Computed values

| formula | space group | case | functional | mean binding energy of the K [eV per atom] | mean voltage for removing all the K [V] | swelling with the K, against the emptied crystal [%] | energy above rivals with all the K removed [meV per atom] | mean voltage of taking out all its K [V] |
|---|---|---|---|---|---|---|---|---|
| F7K3Mn2 | I4/mmm, tetragonal | element: K | r2SCAN+U | 4.33 | 4.33 | 67.5 | -6 | 4.33 |
| AsCuKO4 | Cc, monoclinic | element: K | r²SCAN | 4.54 | 4.54 | 34.1 | 117 | 4.54 |
| F4KMn | C2/c, monoclinic | element: K | r2SCAN+U | 5.89 | 5.89 | 26.3 | 54 | 5.89 |